{"compound": "gaseous Mo(OSiH3)Cl4", "method": "ωB97M-V//ωB97X-D3(BJ)", "ground-state multiplicity": 2}
{"compound": "gaseous V(N(CH3)2)3Cl", "method": "ωB97M-V//ωB97X-D3(BJ)", "ground-state multiplicity": 2}
{"compound": "gaseous Ir(CH3C(O)O)F5", "method": "ωB97M-V//ωB97X-D3(BJ)", "ground-state multiplicity": 4}
{"compound": "gaseous VPhCl3⁺", "system": "cation of: trichloro(phenyl)vanadium", "method": "ωB97M-V//ωB97X-D3(BJ)", "ground-state multiplicity": 1}